## bare θ-TaN(0001), ending in Ta, surface Ta atom (bonded to H and 3 N; level with the adsorbate-free surface's top heavy atom; one of 2 alike) beside reacted EtSH (split into C2H5 (on Ta), S (on Ta) and H (on Ta)), coverage 1.12 per nm²
r2SCAN ΔSCF on r2SCAN+rVV10 geometries results
remark: its lab check passed, but had no case like this; the surface is metastable, as it has a lower form; its calibration, in a metal, may not carry over; other products may be lower
BE(Ta 4f7/2) relative to the Fermi edge with single-line experimental calibration: 22.72 eV

## pristine tantalum (110) substrate, surface Ta atom (bonded to 10 Ta, and to N and F of the adsorbate; 0.2 Å above the adsorbate-free surface's top heavy atom) beside reacted NF3 (split into N (on Ta) and 3 × F (on Ta)), coverage 0.81 per nm²
r2SCAN ΔSCF on r2SCAN+rVV10 geometries results
remark: its lab check passed, but had no case like this; other products may be lower
BE(Ta 4f7/2) relative to the Fermi edge with single-line experimental calibration: 22.47 eV
Ta 4f7/2 core-level shift with respect to the substrate line: 0.91 eV
initial-state component of the Ta 4f7/2 binding energy shift with respect to the substrate line: 0.94 eV
Ta 4f7/2 XPS shift due to final-state effects, measured from the substrate's own peak: -0.03 eV